Simulation summary

1. interstitial H in non-crystalline InGaZnO$_4$, q = 0, d(H–Zn) = 1.78 Å, d$_{min}$(H···O) = 2.42 Å: DFT (r2SCAN) (remark: a learned potential made the glass) Bader charge of H -0.06 e